PET-OMat-S (machine-learned potential) run on BaCo2Ga2 (I4/mmm, no. 139) finished: C44 = 26.56 GPa, polycrystalline Poisson's ratio ν (Hill average) = 0.246, aggregate compressional wave velocity VP = 3.587 km s⁻¹, isotropic aggregate VS = 2.082 km s⁻¹, Debye temperature from elastic wave velocities = 250.9 K
PET-MAD-S 1.6 (machine-learned potential) run on YZr2Rh4Zn (R-3m, no. 166) finished: C44 = 18.85 GPa, polycrystalline Poisson's ratio ν (Hill average) = 0.432, aggregate compressional wave velocity VP = 4.355 km s⁻¹, isotropic aggregate VS = 1.504 km s⁻¹, Debye temperature from elastic wave velocities = 197.8 K
GFN1-xTB (tight binding) run on NbS2 (niobium(IV) sulfide) (R-3m, no. 166) finished: C44 = -24.29 GPa
PET-MAD-S 1.6 (machine-learned potential) run on Rh4CuAl3 (R-3m, no. 166) finished: C44 = 98.29 GPa, polycrystalline Poisson's ratio ν (Hill average) = 0.270, aggregate compressional wave velocity VP = 6.078 km s⁻¹, isotropic aggregate VS = 3.412 km s⁻¹, Debye temperature from elastic wave velocities = 479.1 K
MACE-MPA-0 (machine-learned potential) run on Co4PtMn3 (R3m, no. 160) finished: C44 = 58.30 GPa, polycrystalline Poisson's ratio ν (Hill average) = 0.179, aggregate compressional wave velocity VP = 4.257 km s⁻¹, isotropic aggregate VS = 2.662 km s⁻¹, Debye temperature from elastic wave velocities = 379.4 K
EAM (force field) run on Pd2Pt3Ni2 (I4mm, no. 107) finished: C44 = 85.08 GPa, polycrystalline Poisson's ratio ν (Hill average) = 0.375, aggregate compressional wave velocity VP = 4.298 km s⁻¹, isotropic aggregate VS = 1.922 km s⁻¹, Debye temperature from elastic wave velocities = 269.9 K
MACE-MPA-0 (machine-learned potential) run on Cd4SnSe5 (I-4, no. 82) finished: C44 = 4.24 GPa, polycrystalline Poisson's ratio ν (Hill average) = 0.440, aggregate compressional wave velocity VP = 2.915 km s⁻¹, isotropic aggregate VS = 0.951 km s⁻¹, Debye temperature from elastic wave velocities = 101.5 K
PET-OMat-S (machine-learned potential) run on La2DyAg (I4/mmm) finished: C44 = 27.85 GPa, polycrystalline Poisson's ratio ν (Hill average) = 0.256, aggregate compressional wave velocity VP = 2.887 km s⁻¹, isotropic aggregate VS = 1.654 km s⁻¹, Debye temperature from elastic wave velocities = 174.6 K
DFT (r2SCAN) run on TaP (I41md) finished: C44 = 117.2 GPa, polycrystalline Poisson's ratio ν (Hill average) = 0.259, aggregate compressional wave velocity VP = 5.825 km s⁻¹, isotropic aggregate VS = 3.321 km s⁻¹, Debye temperature from elastic wave velocities = 438.2 K
DFT (LDA) run on Fe3GaTl2 (P4/mmm, no. 123) finished: C44 = 42.03 GPa, maximum local spin moment = 2.231 Bohr magnetons, magnetocrystalline anisotropy per atom (positive favours an easy axis over an easy plane) = -0.283 meV/atom, E_MCA/V (easy axis positive) = -3.087 MJ/m³, local orbital moment on the most magnetic species = 0.100 Bohr magnetons, polycrystalline Poisson's ratio ν (Hill average) = 0.358
PET-OMat-S (machine-learned potential) run on TaMnAl2 (P4/mmm, no. 123) finished: C44 = 110.7 GPa, polycrystalline Poisson's ratio ν (Hill average) = 0.249, aggregate compressional wave velocity VP = 5.507 km s⁻¹, isotropic aggregate VS = 3.182 km s⁻¹, Debye temperature from elastic wave velocities = 426.0 K
PET-OMat-S (machine-learned potential) run on Co4AgAl5 (P4/mmm, no. 123) finished: C44 = 87.80 GPa, polycrystalline Poisson's ratio ν (Hill average) = 0.272, aggregate compressional wave velocity VP = 6.251 km s⁻¹, isotropic aggregate VS = 3.496 km s⁻¹, Debye temperature from elastic wave velocities = 498.1 K
SevenNet-0 (machine-learned potential) run on SrHOBr (P63mc) finished: C44 = 8.98 GPa, polycrystalline Poisson's ratio ν (Hill average) = 0.313, aggregate compressional wave velocity VP = 3.688 km s⁻¹, isotropic aggregate VS = 1.925 km s⁻¹, Debye temperature from elastic wave velocities = 232.5 K
SevenNet-0 (machine-learned potential) run on CsClF6 (R-3m) finished: C44 = 3.44 GPa, polycrystalline Poisson's ratio ν (Hill average) = 0.340, aggregate compressional wave velocity VP = 2.652 km s⁻¹, isotropic aggregate VS = 1.307 km s⁻¹, Debye temperature from elastic wave velocities = 161.2 K
SevenNet-l3i5 (machine-learned potential) run on Sn2HgSeTe2 (I4/mmm, no. 139) finished: C44 = 2.05 GPa, polycrystalline Poisson's ratio ν (Hill average) = 0.293
SevenNet-0 (machine-learned potential) run on TiVIr6 (P-6m2) finished: C44 = 60.44 GPa, polycrystalline Poisson's ratio ν (Hill average) = 0.390, aggregate compressional wave velocity VP = 4.584 km s⁻¹, isotropic aggregate VS = 1.949 km s⁻¹, Debye temperature from elastic wave velocities = 269.8 K
MACE-MPA-0 (machine-learned potential) run on Ca3LaPd4 (P4/mmm, no. 123) finished: C44 = 20.35 GPa, polycrystalline Poisson's ratio ν (Hill average) = 0.330, aggregate compressional wave velocity VP = 3.672 km s⁻¹, isotropic aggregate VS = 1.849 km s⁻¹, Debye temperature from elastic wave velocities = 217.6 K
PET-OMAD-S (machine-learned potential) run on Mg2RuGa (P63/mmc) finished: C44 = 42.34 GPa, polycrystalline Poisson's ratio ν (Hill average) = 0.312, aggregate compressional wave velocity VP = 5.155 km s⁻¹, isotropic aggregate VS = 2.692 km s⁻¹, Debye temperature from elastic wave velocities = 346.9 K
DFT (r2SCAN) run on RbSnBi (P6_3mc, no. 186) finished: C44 = 13.36 GPa, polycrystalline Poisson's ratio ν (Hill average) = 0.257, aggregate compressional wave velocity VP = 2.618 km s⁻¹, isotropic aggregate VS = 1.497 km s⁻¹, Debye temperature from elastic wave velocities = 143.4 K
MACE-MPA-0 (machine-learned potential) run on V5Mn4Cu (P4/mmm, no. 123) finished: C44 = 67.89 GPa, polycrystalline Poisson's ratio ν (Hill average) = 0.339, aggregate compressional wave velocity VP = 6.180 km s⁻¹, isotropic aggregate VS = 3.048 km s⁻¹, Debye temperature from elastic wave velocities = 443.9 K
PET-OMAD-S (machine-learned potential) run on HgAl4Sb4Te (R3m, no. 160) finished: C44 = 21.40 GPa, polycrystalline Poisson's ratio ν (Hill average) = 0.288, aggregate compressional wave velocity VP = 4.016 km s⁻¹, isotropic aggregate VS = 2.191 km s⁻¹, Debye temperature from elastic wave velocities = 233.9 K
AM05 run on AgAuZnSiTe4 (I-4, no. 82) finished: C44 = 23.81 GPa, polycrystalline Poisson's ratio ν (Hill average) = 0.356, aggregate compressional wave velocity VP = 3.406 km s⁻¹, isotropic aggregate VS = 1.609 km s⁻¹, Debye temperature from elastic wave velocities = 173.6 K
SevenNet-l3i5 (machine-learned potential) run on CaPt3Si2 (P6/mmm) finished: C44 = 38.35 GPa, polycrystalline Poisson's ratio ν (Hill average) = 0.366, aggregate compressional wave velocity VP = 4.350 km s⁻¹, isotropic aggregate VS = 1.998 km s⁻¹, Debye temperature from elastic wave velocities = 259.1 K
EAM (force field) run on Ag7Al (I4/mmm) finished: C44 = 45.06 GPa, polycrystalline Poisson's ratio ν (Hill average) = 0.363, aggregate compressional wave velocity VP = 3.825 km s⁻¹, isotropic aggregate VS = 1.771 km s⁻¹, Debye temperature from elastic wave velocities = 231.1 K
EAM (force field) run on PdNi5 (P-62m, no. 189) finished: C44 = 46.87 GPa, polycrystalline Poisson's ratio ν (Hill average) = 0.324, aggregate compressional wave velocity VP = 5.005 km s⁻¹, isotropic aggregate VS = 2.552 km s⁻¹, Debye temperature from elastic wave velocities = 374.6 K
DFT (r2SCAN) run on LuPd3 (Pm-3m) finished: C44 = 82.02 GPa, polycrystalline Poisson's ratio ν (Hill average) = 0.319, aggregate compressional wave velocity VP = 4.339 km s⁻¹, isotropic aggregate VS = 2.239 km s⁻¹, Debye temperature from elastic wave velocities = 292.1 K
MACE-MPA-0 (machine-learned potential) run on WRu3FeSi5 (P4mm, no. 99) finished: C44 = 78.72 GPa, polycrystalline Poisson's ratio ν (Hill average) = 0.354, aggregate compressional wave velocity VP = 6.721 km s⁻¹, isotropic aggregate VS = 3.193 km s⁻¹, Debye temperature from elastic wave velocities = 461.0 K
DFT-PBEsol run on beta-tellurium(VI) oxide finished: C44 = 164.0 GPa, polycrystalline Poisson's ratio ν (Hill average) = 0.120, aggregate compressional wave velocity VP = 6.106 km s⁻¹, isotropic aggregate VS = 4.013 km s⁻¹, Debye temperature from elastic wave velocities = 576.6 K
MACE-MPA-0 (machine-learned potential) run on Ag4TeSe5 (I4/m, no. 87) finished: C44 = 13.11 GPa, polycrystalline Poisson's ratio ν (Hill average) = 0.342, aggregate compressional wave velocity VP = 3.201 km s⁻¹, isotropic aggregate VS = 1.569 km s⁻¹, Debye temperature from elastic wave velocities = 186.0 K
PET-OMat-S (machine-learned potential) run on MnFeCo3Ni3 (P4mm) finished: C44 = 128.6 GPa, polycrystalline Poisson's ratio ν (Hill average) = 0.268, aggregate compressional wave velocity VP = 5.477 km s⁻¹, isotropic aggregate VS = 3.085 km s⁻¹, Debye temperature from elastic wave velocities = 458.2 K
SevenNet-0 (machine-learned potential) run on SrCaHf2O6 (P4/mmm) finished: C44 = 67.68 GPa, polycrystalline Poisson's ratio ν (Hill average) = 0.272, aggregate compressional wave velocity VP = 6.464 km s⁻¹, isotropic aggregate VS = 3.620 km s⁻¹, Debye temperature from elastic wave velocities = 497.5 K
PET-OMAD-S (machine-learned potential) run on ZnInBiTe (R3m) finished: C44 = 15.24 GPa, polycrystalline Poisson's ratio ν (Hill average) = 0.306, aggregate compressional wave velocity VP = 3.056 km s⁻¹, isotropic aggregate VS = 1.615 km s⁻¹, Debye temperature from elastic wave velocities = 167.6 K